MACE-MPA-0 (machine-learned potential) predicts that Zr$_3$Ru$_2$Pt (P4/mmm, #123) has a volume per atom of 18.2 Å3/atom.
PBEsol predicts that Pd2CuGa (P4/mmm) (-1.6% biaxial strain in the (001) plane) has a volume per atom of 13.4 Å3/atom.